| Compound | Space group | Case | Theory | Remark | Result |
|---|---|---|---|---|---|
| tetragonal Sc5CSe4 | I4/m | neutral C self-interstitial, 30-atom cell, from the pure elements | r²SCAN | - | formation energy E_f -0.79 eV |
| tetragonal FeCo2Al4 | I4/mmm | - | r²SCAN | doubtful | DOS within ~0.4 eV of E_F 0.324 states/eV per atom; degree of spin polarisation around E_F -2.66 %; maximum site-projected spin moment 1.312 Bohr magnetons |
| hexagonal CaMg6In4 | P-6m2 | - | DFT-LDA | - | DOS within ~0.4 eV of E_F 0.359 states/eV per atom |
| tetragonal RhGa4 | P-421c | (001) slab, 9.7 Å film | SCAN | - | E_vac − E_F 4.53 eV |